1. GdBaSi4 [Immm, No. 71], -1% biaxial strain in the (010) plane: SevenNet-0 (machine-learned potential) (remark: doubtful: it relaxed to a cell whose proportions differ from the given one's by over 8%) mean atomic volume 22 Å^3/atom
2. AgNaSe [P4/nmm, No. 129], -1.5% biaxial strain in the (001) plane: DFT (r2SCAN) mean atomic volume 21 Å^3/atom
3. Al2GaYN4 [P-42m, No. 111]: DFT (PBE) mean atomic volume 13 Å^3/atom
4. GaB6P7 [R3m, No. 160]: DFT (r2SCAN) mean atomic volume 13 Å^3/atom